DFT results

| crystal | space group | system | theory | remark | result |
|---|---|---|---|---|---|
| clean NiSi(010) (Pnma setting, b the shortest axis) | - | Si atom (bonded to 3 C and N) of intact adsorbed SiMe3(NMe2), adsorbate coverage of 0.89 per nm² | r2SCAN ΔSCF on r2SCAN+rVV10 geometries | not checked against measurements; the thin slab distorts; the surface is metastable, as it has a lower form; the hole is probably overscreened in this small cell | core-level Si 2p3/2 binding-energy shift (relative to Si bonded to N and 3 C in gaseous SiMe3(NMe2), after adding the adsorbate-free surface's work function) 0.63 eV; final-state (screening) part of the Si 2p3/2 shift (relative to Si bonded to N and 3 C in gaseous SiMe3(NMe2), after adding the adsorbate-free surface's work function) -1.70 eV |
| beta-N4Si3 | - | yttrium substitutional on silicon, defect charge -1, concentration 1e20 cm⁻³, carrier-phonon scattering not included | HSE06 (partly with r2SCAN force constants) + T-matrix and Boltzmann transport | the same calculation in r2SCAN missed its lab check on dopants that give free carriers; the defect's scattering is probably a little low; this method makes the pure crystal's conductivity far too high | phonon thermal conductivity normal to the c-axis at room temperature 43.9 W/(m·K); c-axis lattice thermal conductivity κL at room temperature 77.2 W/(m·K) |
| gas-phase reaction Cu(NEt2) → Cu + NEt2 | - | - | a collision-limit estimate on ωB97M-V//PBE0-D3(BJ) | not checked against measurements | common logarithm of an upper bound on the high-pressure-limit rate constant in s⁻¹ at 200 °C -4.8; common logarithm of an upper bound on the high-pressure-limit rate constant in s⁻¹ at 300 °C -1.1; common logarithm of an upper bound on the high-pressure-limit rate constant in s⁻¹ at 400 °C 1.5 |
| Int2 (In(OH)2(H2O)-AsH2 + HCl, In–As cleavage, InAs cluster model, aq.) | - | 3 further explicit waters, etchant at 1 mol/L, its parts already together, a path on which the metal first binds the new group; at this point: with the bond whole and a new group other than water on the metal | ωB97M-V/SMD//B3LYP-D4 | - | Wiberg index of the scissile In–As bond to the leaving group 0.48; IAO net charge q(In) of the central atom 1.35 e; IAO partial charge of the leaving arsenic atom 0.29 e; bond order (Wiberg) of the new In–Cl linkage 0.67 |
| tetragonal Ti-Al compound TiAl3 | I4/mmm | neutral titanium vacancy, referenced to elemental Ti | PBEsol on rescaled r2SCAN geometries | not checked against measurements | formation enthalpy 2.59 eV |
| amorphous In-Ga-Zn oxide (In:Ga:Zn = 1:1:4) | - | O atom (bonded to 1 In and 3 Zn; 3.92 Å from the defect) at an O vacancy holding two H (charge +2; as one H on metal and a hydroxyl; the missing O was bonded to 1 Ga and 2 Zn; nearest metals Ga at 1.8 Å, Zn at 1.9 Å, Zn at 2.9 Å, Ga at 3.3 Å and Zn at 3.4 Å) | LAK on r2SCAN geometries | such values missed their lab check; a learned potential made the glass | C_Q(¹⁷O) -2.84 MHz |
| gas-phase reaction CH3CH2OH + SiCl(OSiH3)3 → HCl + Si(OSiH3)3(OCH2CH3) | - | second reactant: a molecular model of a chloride; surface modeled: silica | ωB97M-V//ωB97X-D3(BJ) | not checked against measurements | H(products) − H(reactants) at 298 K -21.3 kJ/mol; ΔG_rxn (100 °C, 1 bar) -4.8 kJ/mol; ΔG_rxn (200 °C, 1 bar) -0.2 kJ/mol; ΔG_rxn (300 °C, 1 bar) 4.3 kJ/mol; ΔG_rxn (400 °C, 1 bar) 8.8 kJ/mol |
| AlOF (amorphous) | - | reaction Al* + 3 F* + CH3OH(g) → Al vacancy + AlF2(OCH3)(g) + HF(g) at a top Al atom (originally bonded to 4 F and 2 O), rebuilt surface geometry, in-plane cell area 1.39 nm² | rev-vdW-DF2//r2SCAN+rVV10 | r2SCAN+rVV10 missed its lab check on which materials etch; one site of one small amorphous model | overall reaction energy, normalized per atom removed 5.13 eV |
| Mg in place of one Co atom 0.9 Å below the Co/Si-terminated CoSi(100) surface | - | Mg relaxes off the site | rev-vdW-DF2 | this method missed its lab check on pure metals | segregation energy relative to the equivalent site 4.3 Å below the surface (negative if this site is favored) -1.68 eV |
| a bilayer of WSSe (S-W-Se from the bottom) on WSe2 midway between AbA BaB and AbA CbC stacking | - | sites lettered from the bottom, anions in capitals, strained to a common lattice | rev-vdW-DF2 | not checked against measurements; sensitive to the choice of valence shells | total energy relative to the AbA BaB configuration 23.27 meV per unit cell; interlayer distance between facing atomic planes 3.236 Å |
| a-In–Ga–Zn–O with cation ratio In:Ga:Zn = 1:1:2 | - | In atom (bonded to 5 O at 2.02 to 2.26 Å), quenched, defect-free, sample ID 5 | LAK on r2SCAN geometries | such values missed their lab check, which had only other elements; a learned potential made the glass | ¹¹⁵In NMR quadrupolar coupling parameter C_Q -362 MHz |
| Al2O3 film on the As-terminated In0.5Ga0.5As(001) substrate | - | As atom (bonded to 2 Ga at 2.48 Å and 2 In at 2.63 to 2.70 Å; 3.6 Å from the defect's centre; 4.0 Å into the In0.5Ga0.5As from the interface) at O on As's site with added H (charge 0; 4.4 Å into the In0.5Ga0.5As from the interface) in a stack | PBEsol ΔSCF on HSE06 geometries | atoms' shifts narrowly missed their lab check; one small model of the interface; the alloy is an ordered stand-in | As 3d BE shift vs. the same atom without the defect 0.01 eV; As 3d binding-energy shift excluding final-state screening, vs. the same atom with no defect 0.03 eV; ΔEB^final(As 3d), screening term only, vs. the same atom without the defect -0.02 eV |
| electron-attachment-induced CO loss from gas-phase MnBr(CO) giving MnBr⁻ | - | - | ωB97M-V//ωB97X-D3(BJ) | not checked against measurements | thermochemical reaction threshold ΔE(0 K) -1.01 eV |
| orthorhombic Mo-Pt compound MoPt | Pmma | - | DFT-HSE06 | not checked against measurements | specific Sharvin conductance, (111) plane 0.773 ×10¹⁵ S/m²; ⟨G/A⟩ in the ballistic limit, averaged over all plane normals 0.677 ×10¹⁵ S/m² |
| α-Al2O3 | - | defect pair of an yttrium substitutional on aluminum and an interstitial hydrogen atom, charge -1, C3 symmetry, local vibrational mode: the 2nd highest of 2, a bend or wag of H across its bonds to Al and Y, 2-fold degenerate | DFT-r2SCAN | - | change in harmonic wavenumber upon deuteration at the defect's H site -306.2 1/cm; harmonic H/D frequency ratio with the defect's H replaced by D 1.337 |
| low quartz (O2Si) | - | defect pair of a boron substitutional on silicon and a magnesium substitutional on silicon, charge -2, spin 1/2, about C1 symmetry, nucleus: B with 4 O at 1.44 to 1.47 Å, part of the defect, 1.47 Å from the atom with the most spin | DD-PBE0 on HSE06 geometries | - | isotropic ¹¹B hyperfine coupling constant -22.5 MHz; ¹¹B anisotropic hyperfine constant b (A∥ = a + 2b) 4.23 MHz; ¹¹B nuclear quadrupole coupling eQV_zz/h -0.33 MHz; spin density integrated over the atom's Voronoi cell -0.012 electrons |
| gas-phase dissociative electron attachment e⁻ + dmap → (CH3)2NCH2C(O)CH3 + H⁻ | - | parent molecule: 1-dimethylamino-2-propoxyl radical | CCSD(T)//ωB97X-D3(BJ) | not checked against measurements | thermochemical reaction threshold ΔE(0 K) -0.17 eV |
| gas-phase dissociative ionization e⁻ + AlMe2(OH2) → AlMe2⁺ + H2O + 2 e⁻ | - | - | CCSD(T)//ωB97X-D3(BJ) | not checked against measurements | thermochemical reaction threshold ΔE(0 K) 6.70 eV |
| gaseous MoCl4(OtBu) | - | name: (tert-butoxo)tetrachloromolybdenum | ωB97M-V//ωB97X-D3(BJ) | not checked against measurements; far from the other functionals | VIE 8.93 eV |
| electron-attachment-induced CO loss from gas-phase MoCl(CO)3 giving MoCl(CO)2⁻ | - | - | ωB97M-V//ωB97X-D3(BJ) | not checked against measurements | thermochemical reaction threshold ΔE(0 K) -0.60 eV |
| gas-phase ion-pair process e⁻ + SiCl2(NH2)2 → SiCl2(NH2)⁺ + NH2⁻ + e⁻ | - | - | B2GP-PLYP-D3(BJ)//ωB97X-D3(BJ) | not checked against measurements | thermochemical reaction threshold ΔE(0 K) 11.00 eV |
| clean AlN(10-10) surface | - | etch step *AlBr + HBr(g) → *AlBr-Br + H (on 1 N) (HBr splitting its H-Br bond; once the site has reacted with 1 HBr), A_cell = 0.93 nm² | RPBE//r2SCAN+rVV10 | not checked against measurements | E_ads of the reactant (negative if bound) -0.37 eV |
| diamond cubic Si | Fd-3m | interstitial manganese atom, charge +1, spin 2, about C3v symmetry, nucleus: Si with 4 Si at 2.35 to 2.36 Å, 4.53 Å from the atom with the most spin, mean of 6 alike | r2SCAN on HSE06 geometries | the isotropic part lacks core polarization | isotropic part of the ²⁹Si hyperfine tensor -2.75 MHz; b(²⁹Si) (A∥ = a + 2b) -0.29 MHz |
| gaseous CH3CH2CH2CH2CH2CH2CH2CH2S | - | - | ωB97M-V//ωB97X-D3(BJ) | not checked against measurements | adiabatic electron affinity (AEA) 1.96 eV |